When a regular Si-Ge bond near the interface of SiO2 on Ge(001) (0.2 Å into the amorphous SiO2 from interface 2, total charge 0, reaction: Si-Ge + HF → Si-F + H-Ge) is calculated with r²SCAN (remark: one path at one site in one model; an end point may not be fully relaxed; not checked against measurements), the energy of the transition state relative to the neutral site alone and HF in the gas is 1.08 eV and the energy of the final state relative to the neutral site alone and HF in the gas is -0.68 eV.